First-principles data

Compound  Theory  Remark  Result
single Ru adatom on Co(0001) with 0.25 ML Ta substituted into the top layer  transition-state theory on RPBE  not checked against measurements; the added element's arrangement is assumed  rate per path of hopping in the easiest direction (25 °C) 13000 s⁻¹; rate per path of hopping in the easiest direction (100 °C) 560000 s⁻¹; rate per path of hopping in the easiest direction (250 °C) 4.3e+07 s⁻¹; rate per path of hopping in the easiest direction (400 °C) 4.7e+08 s⁻¹
single Cu adatom on Ta(110) with 0.25 ML W substituted into the top layer  transition-state theory on r²SCAN+rVV10  not checked against measurements; the added element's arrangement is assumed  rate per path of hopping in the easiest direction (25 °C) 3800 s⁻¹; rate per path of hopping in the easiest direction (100 °C) 210000 s⁻¹; rate per path of hopping in the easiest direction (250 °C) 1.9e+07 s⁻¹; rate per path of hopping in the easiest direction (400 °C) 2.4e+08 s⁻¹
isolated Co adatom on a pseudomorphic Pt monolayer on Ru(0001)  transition-state theory on r²SCAN+rVV10  not checked against measurements; the added element's arrangement is assumed; only a scale, as the barrier is under 3 kT  rate per path of hopping in the easiest direction (100 °C) 1.4e+11 s⁻¹; rate per path of hopping in the easiest direction (250 °C) 3.1e+11 s⁻¹; rate per path of hopping in the easiest direction (400 °C) 4.8e+11 s⁻¹
lone Ge ad-atom on Ir(111)  transition-state theory on r²SCAN+rVV10  this method missed its lab check on barriers  rate per path of hopping in the easiest direction (25 °C) 7.7e+08 s⁻¹; rate per path of hopping in the easiest direction (100 °C) 3.9e+09 s⁻¹; rate per path of hopping in the easiest direction (250 °C) 2.5e+10 s⁻¹; rate per path of hopping in the easiest direction (400 °C) 6.8e+10 s⁻¹
single Cu adatom on a pseudomorphic Cu monolayer on Mo(110)  transition-state theory on RPBE with r²SCAN+rVV10's prefactor  not checked against measurements; it's partly embedded in the top layer; the added element's arrangement is assumed  rate per path of hopping in the easiest direction (25 °C) 2.9e+08 s⁻¹; rate per path of hopping in the easiest direction (100 °C) 2e+09 s⁻¹; rate per path of hopping in the easiest direction (250 °C) 1.9e+10 s⁻¹; rate per path of hopping in the easiest direction (400 °C) 6.3e+10 s⁻¹
a single Cu adatom on Cu(100) with Ir in a quarter of its top layer  transition-state theory on PBEsol with r²SCAN+rVV10's prefactor  not checked against measurements; the adatom is partly embedded, or the surface buckles under it; the added element's arrangement is assumed  rate per path of hopping in the easiest direction (25 °C) 24000 s⁻¹; rate per path of hopping in the easiest direction (100 °C) 1.1e+06 s⁻¹; rate per path of hopping in the easiest direction (250 °C) 8e+07 s⁻¹; rate per path of hopping in the easiest direction (400 °C) 8.9e+08 s⁻¹
single W adatom on a 2-ML pseudomorphic Nb film on W(110)  transition-state theory on RPBE with r²SCAN+rVV10's prefactor  not checked against measurements; the added element's arrangement is assumed  rate per path of hopping in the easiest direction (25 °C) 1.2e+06 s⁻¹; rate per path of hopping in the easiest direction (100 °C) 1.9e+07 s⁻¹; rate per path of hopping in the easiest direction (250 °C) 4.8e+08 s⁻¹; rate per path of hopping in the easiest direction (400 °C) 2.8e+09 s⁻¹
isolated In adatom on H-covered Si(111) (H bound 1:1 to the top-layer Si atoms)  transition-state theory on r²SCAN+rVV10  this method missed its lab check on barriers; a lower site between the capping atoms may have been missed; only a scale, as the barrier is under 3 kT  rate per path of hopping in the easiest direction (100 °C) 5.2e+10 s⁻¹; rate per path of hopping in the easiest direction (250 °C) 1.2e+11 s⁻¹; rate per path of hopping in the easiest direction (400 °C) 1.8e+11 s⁻¹
individual Ga atom on an uncovered GaN(10-10) substrate  transition-state theory on r²SCAN+rVV10  this method missed its lab check on barriers; the prefactor is assumed, and may be tenfold off  rate per path of hopping in the easiest direction (25 °C) 43000 s⁻¹; rate per path of hopping in the easiest direction (100 °C) 1.7e+06 s⁻¹; rate per path of hopping in the easiest direction (250 °C) 1.1e+08 s⁻¹; rate per path of hopping in the easiest direction (400 °C) 1.1e+09 s⁻¹
Cu/TiN(111) (Ti-terminated, clean), single adatom  transition-state theory on RPBE with rev-vdW-DF2's prefactor  the same calculation in r2SCAN+rVV10 missed its lab check on barriers; the program warned about an electronic state; the slab's magnetism may be an artefact  rate per path of hopping in the easiest direction (25 °C) 3.8e+10 s⁻¹; rate per path of hopping in the easiest direction (100 °C) 8.2e+10 s⁻¹